Simulation summary

DFT-r2SCAN run on monoclinic Sr₂CuNiCoFeN₄ [P2, #3] finished: ρ_calc = 5.63 g cm⁻³, decomposition energy ΔE_d (compound minus competing phases) = 81 meV atom⁻¹, cohesive energy E_c = 4.43 eV/atom